Simulation summary

| Crystal | Symmetry | Case | Functional | Remark | Result |
|---|---|---|---|---|---|
| exchange reaction SiCl4(g) + Al(CH3)3(g) → SiCl3CH3(g) + Al(CH3)2Cl(g) | - | - | transition-state theory with Eckart tunneling on ωB97M-V//ωB97X-D3(BJ) | not checked against measurements | log₁₀[k∞(100 °C)/(cm³ molec⁻¹ s⁻¹)] -25.8; log₁₀[k∞(200 °C)/(cm³ molec⁻¹ s⁻¹)] -23.5; log₁₀[k∞(300 °C)/(cm³ molec⁻¹ s⁻¹)] -21.9; log₁₀[k∞(400 °C)/(cm³ molec⁻¹ s⁻¹)] -20.8 |
| amorphous InGaZnO4 (cooled at 3 K/ps) | - | O atom (bonded to 2 In, 1 Ga and 1 Zn; 3.63 Å from the defect) at interstitial H (charge -1; as a hydroxyl; nearest metals Ga at 2.4 Å, Zn at 2.6 Å, Ga at 2.6 Å, In at 2.7 Å and In at 2.9 Å) | r²SCAN | not checked against measurements; a learned potential made the glass; metals trap two of the electrons, and in HSE06 such forms are almost never as stable as charge +1; includes a lasting rearrangement of the glass; without the cell's charged background, about 0.2 eV higher per unit of positive charge; with the core hole its sign may differ | O 1s BE shift (initial state only) vs. mean O BE of the defect-free film 0.18 eV; O 1s binding energy shift in the initial-state approximation, relative to the same atom without the defect 0.14 eV |
| amorphous In-Ga-Zn oxide (In:Ga:Zn = 2:1:1) | - | O atom (bonded to 1 In and 2 Ga; 3.35 Å from the defect) at an O vacancy (charge 0; the missing O was bonded to 2 Ga and 1 Zn; nearest metals Zn at 1.5 Å, Ga at 1.6 Å, Ga at 2.3 Å, Ga at 2.5 Å and Ga at 3.4 Å) | HSE06 on r2SCAN geometries | such values missed their lab check; a learned potential made the glass | ¹⁷O NMR quadrupolar coupling parameter C_Q 4.07 MHz |
| isolated neutral Fe–Pb atom pair | - | lowest-energy state found, μ > 0 for Pb(δ+) polarity | scalar-relativistic r2SCAN | - | net electric dipole at a pair distance of 0.8 Å 1.21 D; net electric dipole at a pair distance of 0.9 Å -2.27 D; net electric dipole at a pair distance of 1 Å -0.96 D; net electric dipole at a pair distance of 1.1 Å 0.09 D; net electric dipole at a pair distance of 1.2 Å -1.01 D; net electric dipole at a pair distance of 1.3 Å -0.97 D |
| cubic boron monoarsenide | - | Cl atom occupying an As lattice site, charge-neutral, N↑ − N↓ = 2 | r²SCAN | - | Cl self-force constant along the softest principal axis 3.5 eV/Å²; on-site force constant of Cl along the intermediate principal axis 8.0 eV/Å²; on-site spring constant k_max of chlorine in the direction of greatest stiffness 10.7 eV/Å² |
| vacancy-compensated Ga-doped Pca2₁ Hf0.5Zr0.5O2, Ga on 6.25% of cation sites and vacancies on 1.56% of O sites | - | in-plane cell vectors of the polar phase's (001) plane scaled by +2% biaxial strain, own orientation of lowest energy, one special quasi-random Hf15Zr15Ga2O63 cell | LDA | not checked against measurements | short lattice constant of the pseudocubic cell 4.922 Å; pseudocubic lattice parameter bpc, with apc ≤ bpc ≤ cpc 5.085 Å; maximum pseudocubic lattice parameter 5.289 Å |
| the reaction HCO* → CH* + O* on N-terminated ε-TaN(10-11) | - | - | RPBE//rev-vdW-DF2 | not checked against measurements | ΔE_rxn (species adsorbed separately) -1.53 eV |
| an isolated pair of neutral Pd and Au atoms | - | lowest electronic state found, the interaction energy over the bare nuclei's repulsion | scalar-relativistic r2SCAN | not checked against measurements | Coulomb screening factor for atoms 1.5 Å apart 0.000848; Coulomb screening factor for atoms 1.6 Å apart 0.000553; Coulomb screening factor for atoms 1.8 Å apart 0.000191; Coulomb screening factor for atoms 2 Å apart 1.34e-05; Coulomb screening factor for atoms 2.2 Å apart -6.66e-05; Coulomb screening factor for atoms 2.4 Å apart -9.61e-05 |
| aqueous cleavage of the Si-O bond of Si(CH=CH2)(OH)2-OSiH3 (a cluster model of a low-k film or a silane's monolayer) by F⁻ | - | 3 added explicit waters, c(etchant) = 1 mol/L, along the associative path | B3LYP-D4/C-PCM | this method missed its lab check | Gibbs free energy increase at 25 °C between the two points that define the ωB97M-V barrier 75.9 kJ/mol |
| a-Si3N4 with 4.3 NH2/nm² and 4.3 NH/nm² | - | TiCl4 adsorbed on a full inhibitor layer of acetylacetone (enol) (bound by Hacac + NH2* → C5H7O2* + NH3; 3.4 per nm²), supercell area 1.16 nm², p_gas = 10 Pa | transition-state theory on HSE06-D3(BJ)//r2SCAN+rVV10 | not checked against measurements; one patch of a glass that a learned potential made; the slab has a lower form; with estimated vibrations | lg θeq for molecular adsorption at 250 °C, with no reactions considered -3.4 |
| amorphous Al2O3 with 7.2 OH/nm² | - | reaction [C8H17S]* + MoO2Cl2 → Cl* + [C8H17S]MoO2Cl at a full inhibitor layer of 1-octanethiol (bound by OctSH + OH* → C8H17S* + H2O; 4.5 per nm²), lateral cell area: 1.11 nm² | HSE06-D3(BJ)//r2SCAN+rVV10 | not checked against measurements; one patch of a glass that a learned potential made; the slab has a lower form; the top may be a constrained point on the way into the layer | apparent activation energy relative to the separated reactants -0.28 eV |
| monoclinic HfO2 | P21/c | vacancy of Hf, net spin 1 μB at charge -1 and 0 μB at charge -2, in a metastable form at charge -1 | DD-r2SCAN + one-dimensional multiphonon theory with HSE06 coupling | one charge is never the lowest (negative U); the host also self-traps holes; from an extrapolated curve; near or past the s-wave limit, so it only shows fast capture; depends on where the coupling is taken; such values missed their lab check badly, and real capture can be far faster | hole trapping cross-section at 300 K, direct multiphonon mechanism, trap charge -2 before capture 1.6e-14 cm² |